Simulation summary

With DFT-PBEsol, we obtain for Hf₂IrPd in I4/mmm, tetragonal an electronic DOS in a window of about ±0.2 eV centered on the Fermi energy of 0.784 states/eV per atom and an avg. Fermi velocity v_F of 4.915 10⁵ m/s.
Calculations on PdNiInSn in F4̄3m, cubic with DFT-PBEsol yield an electronic DOS in a window of about ±0.2 eV centered on the Fermi energy of 0.328 states/eV per atom, an avg. Fermi velocity v_F of 8.089 10⁵ m/s, a G_H of 23.22 GPa, a Hill-averaged Young's modulus of 65.74 GPa, an isotropically averaged Drude plasma energy of 6.021 eV and a ⟨ρλ⟩ (orientational average) of 11.62 10⁻¹⁶ Ω m².
With DFT (LDA), we obtain for Si₄C₃Ge in P4̄3m, cubic (remark: doubtful: the k-mesh, or the interpolation on it, may be too coarse) an electronic DOS in a window of about ±0.2 eV centered on the Fermi energy of 0.141 states/eV per atom.
Calculations on NbMoSi₄ in C2/m, monoclinic (at 4.5 GPa) with DFT-r2SCAN yield an electronic DOS in a window of about ±0.2 eV centered on the Fermi energy of 0.260 states/eV per atom.
With vdW-DF3-opt2, we obtain for TiNi₅Al₄ in P4/mmm, tetragonal an electronic DOS in a window of about ±0.2 eV centered on the Fermi energy of 0.668 states/eV per atom.
With DFT-PBEsol, we obtain for CdSc₂ZrO in P4/mmm, tetragonal an electronic DOS in a window of about ±0.2 eV centered on the Fermi energy of 0.513 states/eV per atom, a G_H of 74.24 GPa, a Hill-averaged Young's modulus of 184.6 GPa, an elastic modulus C11 of 208.4 GPa, an elastic modulus C12 of 71.36 GPa and an elastic modulus C13 of 67.89 GPa.
With optB88-vdW, we obtain for LaPt₄Ag in F4̄3m, cubic an electronic DOS in a window of about ±0.2 eV centered on the Fermi energy of 0.767 states/eV per atom.
Calculations on Cu₃S₂ in R32, rhombohedral with rSCAN yield an electronic DOS in a window of about ±0.2 eV centered on the Fermi energy of 1.004 states/eV per atom.
Calculations on Ti₃WCN₃ in P4/mmm, tetragonal with DFT (LDA) yield an electronic DOS in a window of about ±0.2 eV centered on the Fermi energy of 0.444 states/eV per atom.
With DFT-PBEsol, we obtain for D022 TaNi3 in I4/mmm (+1.2% biaxial strain in the (100) plane) an electronic DOS in a window of about ±0.2 eV centered on the Fermi energy of 0.377 states/eV per atom, an avg. Fermi velocity v_F of 4.357 10⁵ m/s, a strain energy E_s of 2.992 meV/atom and an average of the two in-plane principal stresses (tension taken as positive) of 3.265 GPa.
With DFT-r2SCAN, we obtain for Li3Ru in P63/mmc an electronic DOS in a window of about ±0.2 eV centered on the Fermi energy of 0.645 states/eV per atom, a spin polarisation in the vicinity of the Fermi level of -73.48 % and a maximum site-projected spin moment of 1.308 μ_B.
Calculations on IrNiCuAl3 in P4mm with HSE12 yield an electronic DOS in a window of about ±0.2 eV centered on the Fermi energy of 0.125 states/eV per atom, a G_H of 106.0 GPa, a Hill-averaged Young's modulus of 265.5 GPa, an elastic modulus C11 of 300.1 GPa, an elastic modulus C12 of 129.4 GPa and an elastic modulus C13 of 125.6 GPa.
Calculations on ordered TiTa₀.₅Nb₀.₅C₂ in P2/m, monoclinic with DFT-PBEsol yield an electronic DOS in a window of about ±0.2 eV centered on the Fermi energy of 0.301 states/eV per atom, a G_H of 215.1 GPa, a Hill-averaged Young's modulus of 520.1 GPa, a Poisson's ratio (Voigt–Reuss–Hill average) of 0.209, an isotropic aggregate V_P of 8.397 km/s and a polycrystalline shear wave velocity of 5.094 km/s.
With rev-vdW-DF2, we obtain for VTaCSe₂ in P3m1, trigonal an electronic DOS in a window of about ±0.2 eV centered on the Fermi energy of 0.228 states/eV per atom.
Calculations on GaAlNSb in R3m, rhombohedral with r2SCAN+SOC yield an electronic DOS in a window of about ±0.2 eV centered on the Fermi energy of 0.199 states/eV per atom.
With DFT (LDA), we obtain for WMoSiGe3 in Amm2 an electronic DOS in a window of about ±0.2 eV centered on the Fermi energy of 0.206 states/eV per atom.
With r2SCAN+SOC, we obtain for TaW₂Mo₅ in I4/mmm, tetragonal an electronic DOS in a window of about ±0.2 eV centered on the Fermi energy of 0.480 states/eV per atom.
With LDA+SOC, we obtain for Be₅Ti in P6/mmm, hexagonal (on the lattice of Be5Hf) an electronic DOS in a window of about ±0.2 eV centered on the Fermi energy of 0.348 states/eV per atom.
Calculations on Hf₂InN in R3̄m, rhombohedral with SOGGA yield an electronic DOS in a window of about ±0.2 eV centered on the Fermi energy of 0.355 states/eV per atom and an avg. Fermi velocity v_F of 4.760 10⁵ m/s.
Calculations on VRu₂Cd in Fm3̄m, cubic (at 10 GPa) with MS2 yield an electronic DOS in a window of about ±0.2 eV centered on the Fermi energy of 1.038 states/eV per atom and an avg. Fermi velocity v_F of 2.745 10⁵ m/s.
Calculations on Hf₂MoSi₆ in C222, orthorhombic with DFT-HSE06 yield an electronic DOS in a window of about ±0.2 eV centered on the Fermi energy of 0.192 states/eV per atom.
With vdW-DF3-opt1, we obtain for Ti₃Sn in Pm3̄m, cubic an electronic DOS in a window of about ±0.2 eV centered on the Fermi energy of 1.478 states/eV per atom.
Calculations on L12 CrNi₃ in Pm3̄m, cubic (+1% uniaxial strain along [001]) with WC yield an electronic DOS in a window of about ±0.2 eV centered on the Fermi energy of 1.182 states/eV per atom, an avg. Fermi velocity v_F of 2.055 10⁵ m/s, a spin polarisation in the vicinity of the Fermi level of 77.09 % and a maximum site-projected spin moment of 2.287 μ_B.
With DFT-HSE06, we obtain for SrZnSn in P6₃/mmc, hexagonal an electronic DOS in a window of about ±0.2 eV centered on the Fermi energy of 0.179 states/eV per atom.